Calculated properties

crystal	space group	theory	result
ScCo2B2	I4/mmm	r²SCAN	unscreened plasma energy of free electrons 5.14 eV; least unscreened plasma energy over polarisations 4.53 eV; lowest plasmon 8.30 eV; sunlight absorbed by an opaque piece 43 %; daylight through a 10 nm film 23 %; width of hyperbolic range 0.00 eV
C₇H₁₃Cl₂N₃O₂	#4	r²SCAN+rVV10	volume 10 Å³/atom